Computed values

ScFeRhIr [F4̄3m] / r2SCAN / occupation n_5d per Ir atom: 8.1 / occupied Ir 5d band center relative to the Fermi level: -3.27 eV
Ag₂Zn₃Ga₂ [C2/m] / r2SCAN / occupation n_4d per Ag atom: 9.8 / occupied Ag 4d band center relative to the Fermi level: -5.56 eV / occupation n_3d per Zn atom: 10 / occupied Zn 3d band center relative to the Fermi level: -7.86 eV / occupation n_4s per Ga atom: 1.4 / occupied Ga 4s band center relative to the Fermi level: -6.18 eV
pseudobrookite-type Sc₂TiO₅ / r2SCAN / occupation n_3d per Sc atom: 1.2 / Sc 3d-band center vs. VBM (occupied states): -2.47 eV / occupation n_3d per Ti atom: 1.9 / Ti 3d-band center vs. VBM (occupied states): -2.95 eV / occupation n_2p per O atom: 4.9 / O 2p-band center vs. VBM (occupied states): -2.02 eV
LaRhGa₂Al₄ [P4/mmm] / r2SCAN / occupation n_4s per Ga atom: 1.0 / occupied Ga 4s band center relative to the Fermi level: -6.94 eV / occupation n_4p per Ga atom: 2.3 / occupied Ga 4p band center relative to the Fermi level: -2.96 eV / occupation n_3p per Al atom: 2.0 / occupied Al 3p band center relative to the Fermi level: -3.58 eV
Ba₃Eu₂Si₂N₆ [C2/c] / r2SCAN / occupation n_3p per Si atom: 1.1 / Si 3p-band center vs. VBM (occupied states): -5.21 eV / occupation n_2p per N atom: 4.4 / N 2p-band center vs. VBM (occupied states): -3.60 eV
CuRhTeO6 [C2/c] / r2SCAN+U / occupation n_5p per Te atom: 1.2 / occupied Te 5p band center relative to the Fermi level: -6.45 eV / occupation n_2p per O atom: 4.9 / occupied O 2p band center relative to the Fermi level: -3.79 eV
zinc borate phosphate [Cm] / r2SCAN / occupation n_3d per Zn atom: 9.9 / Zn 3d-band center vs. VBM (occupied states): -4.20 eV / occupation n_2p per B atom: 1.0 / B 2p-band center vs. VBM (occupied states): -4.65 eV / occupation n_3p per P atom: 1.0 / P 3p-band center vs. VBM (occupied states): -5.42 eV
CsZnTiOF₅ [Imma] / r2SCAN / occupation n_2p per O atom: 4.9 / O 2p-band center vs. VBM (occupied states): -0.99 eV / occupation n_2p per F atom: 5.7 / F 2p-band center vs. VBM (occupied states): -3.18 eV
BaCuPuS₃ [Cmcm] / r2SCAN / occupation n_5p per Ba atom: 6.0 / Ba 5p-band center vs. VBM (occupied states): -13.76 eV / occupation n_3d per Cu atom: 9.7 / Cu 3d-band center vs. VBM (occupied states): -2.69 eV / occupation n_6d per Pu atom: 2.2 / occupation n_5f per Pu atom: 5.4
Ba3Cu3Zn8 [Immm] / r2SCAN / occupation n_5p per Ba atom: 6.0 / occupied Ba 5p band center relative to the Fermi level: -14.01 eV / occupation n_3d per Cu atom: 9.8 / occupied Cu 3d band center relative to the Fermi level: -2.99 eV / occupation n_3d per Zn atom: 10 / occupied Zn 3d band center relative to the Fermi level: -7.38 eV
Cu5Sn4 [P21/c] / r2SCAN / occupation n_3d per Cu atom: 9.7 / occupied Cu 3d band center relative to the Fermi level: -3.62 eV / occupation n_5s per Sn atom: 1.6 / occupied Sn 5s band center relative to the Fermi level: -7.43 eV / occupation n_5p per Sn atom: 2.9 / occupied Sn 5p band center relative to the Fermi level: -3.60 eV
Sc₃RhGaAl₂Sn₂ [Amm2] / r2SCAN / occupation n_5p per Sn atom: 3.1 / occupied Sn 5p band center relative to the Fermi level: -3.23 eV
Fe3Cr2Ti(PO4)6 [P1] / r2SCAN+U / occupation n_3d per Fe atom: 5.6 / Fe 3d-band center vs. VBM (occupied states): -7.93 eV / occupation n_3d per Cr atom: 4.1 / Cr 3d-band center vs. VBM (occupied states): -3.41 eV / occupation n_3d per Ti atom: 1.9 / Ti 3d-band center vs. VBM (occupied states): -6.44 eV
Ba₂WO₅ [Pnma] / r2SCAN / occupation n_5p per Ba atom: 5.9 / Ba 5p-band center vs. VBM (occupied states): -10.62 eV / occupation n_5d per W atom: 3.1 / W 5d-band center vs. VBM (occupied states): -3.95 eV / occupation n_2p per O atom: 5.1 / O 2p-band center vs. VBM (occupied states): -2.04 eV
K₂PtNp₃O₁₂ [R3̄m] / r2SCAN+U / occupation n_3p per K atom: 6.0 / K 3p-band center vs. VBM (occupied states): -12.95 eV / occupation n_5d per Pt atom: 7.4 / Pt 5d-band center vs. VBM (occupied states): -3.74 eV / occupation n_6d per Np atom: 1.6 / Np 6d-band center vs. VBM (occupied states): -3.72 eV
CaScNi2Ge2 [P-3m1] / r2SCAN / occupation n_4p per Ge atom: 3.5 / occupied Ge 4p band center relative to the Fermi level: -2.75 eV
SrSn [Pnma] / r2SCAN / occupation n_5s per Sn atom: 1.6 / occupied Sn 5s band center relative to the Fermi level: -7.48 eV / occupation n_5p per Sn atom: 3.6 / occupied Sn 5p band center relative to the Fermi level: -2.17 eV
Sr₄LaCo₅O₁₅ [C2] / r2SCAN+U / occupation n_2p per O atom: 5.0 / occupied O 2p band center relative to the Fermi level: -2.68 eV
Mg₆Cu₂Zn [Immm] / r2SCAN / occupation n_3d per Cu atom: 9.9 / occupied Cu 3d band center relative to the Fermi level: -3.43 eV / occupation n_3d per Zn atom: 10 / occupied Zn 3d band center relative to the Fermi level: -7.54 eV
AuTeBr [P2₁/c] / r2SCAN+rVV10 / occupation n_5d per Au atom: 9.5 / Au 5d-band center vs. VBM (occupied states): -3.98 eV / occupation n_5s per Te atom: 1.9 / Te 5s-band center vs. VBM (occupied states): -10.99 eV / occupation n_5p per Te atom: 4.0 / Te 5p-band center vs. VBM (occupied states): -2.64 eV
Ba₂Pt₆SbP [C2/m] / r2SCAN / occupation n_5p per Sb atom: 3.7 / occupied Sb 5p band center relative to the Fermi level: -4.23 eV / occupation n_3p per P atom: 3.6 / occupied P 3p band center relative to the Fermi level: -5.41 eV
Ti₂Mn₄Ga₃ [C2/m] / r2SCAN / occupation n_3d per Ti atom: 3.0 / occupied Ti 3d band center relative to the Fermi level: -1.62 eV / occupation n_3d per Mn atom: 5.6 / occupied Mn 3d band center relative to the Fermi level: -2.94 eV / occupation n_4s per Ga atom: 1.3 / occupied Ga 4s band center relative to the Fermi level: -6.98 eV
C₁₃H₁₆O₄S₂ [P2₁] / r2SCAN+rVV10 / occupation n_3p per S atom: 1.8 / S 3p-band center vs. VBM (occupied states): -6.26 eV
Li₄Mn₃Sb(PO₄)₄ [P1] / r2SCAN+U / occupation n_3p per P atom: 1.1 / P 3p-band center vs. VBM (occupied states): -7.01 eV / occupation n_2p per O atom: 5.1 / O 2p-band center vs. VBM (occupied states): -4.78 eV
Ti₂MoTc₃ [P4/mmm] / r2SCAN / occupation n_3d per Ti atom: 2.8 / occupied Ti 3d band center relative to the Fermi level: -1.91 eV / occupation n_4d per Mo atom: 5.1 / occupied Mo 4d band center relative to the Fermi level: -3.21 eV / occupation n_4d per Tc atom: 6.2 / occupied Tc 4d band center relative to the Fermi level: -2.33 eV
Ti₂SnP [R3m] / r2SCAN / occupation n_3p per P atom: 3.8 / occupied P 3p band center relative to the Fermi level: -4.29 eV
Ti₅NbGa₄ [P4/mmm] / r2SCAN / occupation n_3d per Ti atom: 2.9 / occupied Ti 3d band center relative to the Fermi level: -1.45 eV / occupation n_4d per Nb atom: 4.4 / occupied Nb 4d band center relative to the Fermi level: -1.37 eV / occupation n_4s per Ga atom: 1.1 / occupied Ga 4s band center relative to the Fermi level: -6.96 eV
C₁₀H₁₀CaO₈S₂ [P1̄] / r2SCAN+rVV10 / occupation n_3p per S atom: 1.5 / S 3p-band center vs. VBM (occupied states): -7.16 eV
K₆RaBr₈ [Fm3̄m] / r2SCAN+rVV10 / occupation n_3p per K atom: 6.0 / K 3p-band center vs. VBM (occupied states): -11.49 eV / occupation n_4p per Br atom: 5.8 / Br 4p-band center vs. VBM (occupied states): -0.50 eV
Ti₃InH [Pm3̄m] / r2SCAN / occupation n_3d per Ti atom: 3.0 / occupied Ti 3d band center relative to the Fermi level: -1.41 eV / occupation n_5s per In atom: 1.2 / occupied In 5s band center relative to the Fermi level: -6.43 eV / occupation n_5p per In atom: 2.8 / occupied In 5p band center relative to the Fermi level: -2.51 eV
TaRhIrCu [F-43m] / r2SCAN / occupation n_3d per Cu atom: 9.7 / occupied Cu 3d band center relative to the Fermi level: -2.78 eV
Hf₂SnP [R3m] / r2SCAN / occupation n_5d per Hf atom: 3.2 / occupied Hf 5d band center relative to the Fermi level: -3.04 eV / occupation n_5s per Sn atom: 1.4 / occupied Sn 5s band center relative to the Fermi level: -7.80 eV / occupation n_5p per Sn atom: 2.8 / occupied Sn 5p band center relative to the Fermi level: -2.97 eV